DFT results

r²SCAN on HSE06 geometries predicts that As on N's site next to Mg on Ga's site in wurtzite GaN (P63mc) (charge 0, spin 1/2, about C3v symmetry, nucleus: N with 4 Ga at 1.94 to 1.96 Å, 3.32 Å from the atom with the most spin, mean of 3 alike) (remark: in a test radical the isotropic part was over 25% off the all-electron value) has an isotropic ¹⁴N hfcc of 6.91 MHz and an axial part b of the ¹⁴N hyperfine interaction (A∥ = a_iso + 2b) of 2.60 MHz. PBEsol on HSE06 geometries gives a complex of an Al-site vacancy and an Y atom occupying an Al lattice site in AlN (charge -2, spin 1/2, about Cs symmetry, nucleus: N with 4 Al at 1.88 to 1.91 Å, 2.88 Å from the atom with the most spin, mean of 2 alike) an isotropic ¹⁴N hfcc of 2.84 MHz, an axial part b of the ¹⁴N hyperfine interaction (A∥ = a_iso + 2b) of 1.86 MHz, a ¹⁴N quadrupole coupling constant e²qQ/h of -0.08 MHz and a site spin magnetisation (Voronoi-cell integration) of 0.034 electrons. HSE predicts that a complex of a B-site vacancy and a S atom occupying a N lattice site in c-BN (charge -1, spin 1/2, about C3v symmetry, nucleus: N with 4 B at 1.57 Å, 2.87 Å from the atom with the most spin, mean of 3 alike) has an isotropic ¹⁴N hfcc of 4.06 MHz, an axial part b of the ¹⁴N hyperfine interaction (A∥ = a_iso + 2b) of 1.09 MHz, a ¹⁴N quadrupole coupling constant e²qQ/h of 0.21 MHz, an EFG asymmetry parameter η of 0.67, a site spin magnetisation (Voronoi-cell integration) of 0.018 electrons and an integrated s spin density inside the atomic PAW sphere of 0.002 electrons. DD-PBE0 on HSE06 geometries predicts that a complex of a Mg atom occupying a Si lattice site and a C atom occupying a Si lattice site in β-Si3N4 (charge -1, spin 1/2, about C1 symmetry, nucleus: N with 2 Si at 1.68 Å and 1 Mg at 1.97 Å, 2.59 Å from the atom with the most spin) has an isotropic ¹⁴N hfcc of 23.4 MHz, an axial part b of the ¹⁴N hyperfine interaction (A∥ = a_iso + 2b) of 12.9 MHz, a ¹⁴N quadrupole coupling constant e²qQ/h of -1.94 MHz and a site spin magnetisation (Voronoi-cell integration) of 0.244 electrons.